DFT results

[scalar-relativistic r2SCAN] neutral Si atom interacting with a neutral W atom in vacuum, best candidate found for the electronic ground state: HOMO level at 0.6 Å separation = -4.91 eV, HOMO level at 0.7 Å separation = -4.91 eV, HOMO level at 0.8 Å separation = -5.11 eV, HOMO level at 0.9 Å separation = -4.52 eV, HOMO level at 1 Å separation = -4.32 eV, HOMO level at 1.1 Å separation = -3.96 eV
[scalar-relativistic r2SCAN] an isolated pair of neutral Zn and Cd atoms, lowest electronic state found (remark: the basis may hold a barely bound electron too tightly): HOMO level at 0.3 Å separation = -0.90 eV
[scalar-relativistic r2SCAN] an isolated pair of neutral As and Se atoms, lowest electronic state found: HOMO level at 1.2 Å separation = -2.58 eV, HOMO level at 1.3 Å separation = -2.75 eV, HOMO level at 1.4 Å separation = -2.96 eV, HOMO level at 1.5 Å separation = -3.19 eV, HOMO level at 1.6 Å separation = -3.45 eV, HOMO level at 1.8 Å separation = -3.97 eV
[scalar-relativistic r2SCAN] neutral B atom interacting with a neutral Nb atom in vacuum, best candidate found for the electronic ground state: HOMO level at 0.9 Å separation = -2.90 eV, HOMO level at 1 Å separation = -2.98 eV, HOMO level at 1.1 Å separation = -4.10 eV, HOMO level at 1.2 Å separation = -4.05 eV, HOMO level at 1.3 Å separation = -3.99 eV, HOMO level at 1.4 Å separation = -3.90 eV
[scalar-relativistic r2SCAN] neutral Br atom interacting with a neutral Bi atom in vacuum, best candidate found for the electronic ground state: HOMO level at 1.4 Å separation = -3.79 eV, HOMO level at 1.5 Å separation = -3.89 eV, HOMO level at 1.6 Å separation = -3.99 eV, HOMO level at 1.8 Å separation = -4.25 eV, HOMO level at 2 Å separation = -4.55 eV, HOMO level at 2.2 Å separation = -4.88 eV
[scalar-relativistic r2SCAN] neutral Nb atom interacting with a neutral Cd atom in vacuum, best candidate found for the electronic ground state: HOMO level at 0.3 Å separation = -3.93 eV, HOMO level at 0.35 Å separation = -3.60 eV, HOMO level at 0.4 Å separation = -4.11 eV, HOMO level at 0.45 Å separation = -3.31 eV, HOMO level at 0.5 Å separation = -4.54 eV, HOMO level at 0.6 Å separation = -3.80 eV
[scalar-relativistic r2SCAN] neutral Fe atom interacting with a neutral Lu atom in vacuum, best candidate found for the electronic ground state: HOMO level at 0.3 Å separation = -5.47 eV, HOMO level at 0.35 Å separation = -5.65 eV, HOMO level at 0.4 Å separation = -5.38 eV, HOMO level at 0.45 Å separation = -4.07 eV, HOMO level at 0.5 Å separation = -4.07 eV, HOMO level at 0.6 Å separation = -3.34 eV
[scalar-relativistic r2SCAN] an isolated pair of neutral Zr and Hg atoms, lowest electronic state found: HOMO level at 0.8 Å separation = -3.71 eV, HOMO level at 0.9 Å separation = -3.60 eV, HOMO level at 1 Å separation = -2.65 eV, HOMO level at 1.1 Å separation = -2.91 eV, HOMO level at 1.2 Å separation = -3.14 eV, HOMO level at 1.3 Å separation = -3.27 eV
[scalar-relativistic r2SCAN] neutral Co atom interacting with a neutral Cd atom in vacuum, best candidate found for the electronic ground state: HOMO level at 1.3 Å separation = -4.01 eV, HOMO level at 1.4 Å separation = -3.60 eV, HOMO level at 1.5 Å separation = -3.85 eV, HOMO level at 1.6 Å separation = -3.87 eV, HOMO level at 1.8 Å separation = -4.05 eV, HOMO level at 2 Å separation = -4.17 eV
[scalar-relativistic r2SCAN] an isolated pair of neutral Zn and Cs atoms, lowest electronic state found: HOMO level at 2.2 Å separation = -2.00 eV, HOMO level at 2.4 Å separation = -1.85 eV, HOMO level at 2.6 Å separation = -1.73 eV, HOMO level at 2.8 Å separation = -1.64 eV, HOMO level at 3 Å separation = -2.19 eV, HOMO level at 3.25 Å separation = -2.22 eV
[scalar-relativistic r2SCAN] neutral Na atom interacting with a neutral Co atom in vacuum, best candidate found for the electronic ground state: HOMO level at 0.45 Å separation = -7.46 eV, HOMO level at 0.5 Å separation = -7.61 eV, HOMO level at 0.6 Å separation = -6.65 eV, HOMO level at 0.7 Å separation = -6.07 eV, HOMO level at 0.8 Å separation = -5.24 eV, HOMO level at 0.9 Å separation = -4.18 eV
[scalar-relativistic r2SCAN] neutral Zr atom interacting with a neutral Nb atom in vacuum, best candidate found for the electronic ground state: HOMO level at 1.3 Å separation = -3.96 eV, HOMO level at 1.4 Å separation = -3.24 eV, HOMO level at 1.5 Å separation = -2.78 eV, HOMO level at 1.6 Å separation = -2.48 eV, HOMO level at 1.8 Å separation = -3.40 eV, HOMO level at 2 Å separation = -3.60 eV
[scalar-relativistic r2SCAN] neutral Ne atom interacting with a neutral Ba atom in vacuum, best candidate found for the electronic ground state: HOMO level at 2 Å separation = -3.03 eV, HOMO level at 2.2 Å separation = -3.03 eV, HOMO level at 2.4 Å separation = -3.05 eV, HOMO level at 2.6 Å separation = -3.07 eV, HOMO level at 2.8 Å separation = -3.10 eV, HOMO level at 3 Å separation = -3.13 eV
[scalar-relativistic r2SCAN] an isolated pair of neutral O and Tc atoms, lowest electronic state found: HOMO level at 0.15 Å separation = -4.84 eV, HOMO level at 0.2 Å separation = -2.88 eV, HOMO level at 0.25 Å separation = -2.96 eV, HOMO level at 0.3 Å separation = -3.02 eV, HOMO level at 0.35 Å separation = -3.07 eV, HOMO level at 0.4 Å separation = -3.09 eV
[scalar-relativistic r2SCAN] an isolated pair of neutral Ni and Se atoms, lowest electronic state found: HOMO level at 2 Å separation = -5.47 eV
[scalar-relativistic r2SCAN] neutral Ge atom interacting with a neutral Ba atom in vacuum, best candidate found for the electronic ground state: HOMO level at 1.3 Å separation = -3.98 eV, HOMO level at 1.4 Å separation = -3.94 eV, HOMO level at 1.5 Å separation = -3.86 eV, HOMO level at 1.6 Å separation = -3.75 eV, HOMO level at 1.8 Å separation = -3.51 eV, HOMO level at 2 Å separation = -3.27 eV